The (100) face of intermetallic Zr₂Co₂Sn (Cmmm, orthorhombic) (7.8 Å slab) was studied in r2SCAN meta-GGA, where its E_surf equals 1.87 J/m^2.
V2Pd9Bi (P4/mmm) was studied in PBEsol+DMFT, where its max. long-lived d moment (PM state) equals 1.940 μ_B and its largest unscreened (instantaneous) d-shell local moment equals 2.544 μ_B.
A Bi dopant on a Po site in Cs₂PoBr₆ (Fm3̄m, cubic) (1/4 substitution) was studied in r2SCAN meta-GGA, where its lattice parameter a equals 11.13 Å, its mean distance between the dopant and its 6 nearest neighbours equals 2.786 Å and its volume change per atom equals -0.603 %.
Within HSE06 hybrid DFT, Si substituting for Ga in GaAl3Sb4 (Pm) (1 in 4) is found to have a calculated widest band gap in the vicinity of the Fermi level of 0.911 eV and a calculated ε(lowest unoccupied) − ε(highest occupied) of 0.000 eV.